Computed values

Within r2SCAN meta-GGA, alpha-niobium subcarbide (space group Pnma, No. 62) is found to have a shear modulus of 127 GPa and a Young's modulus of 323 GPa.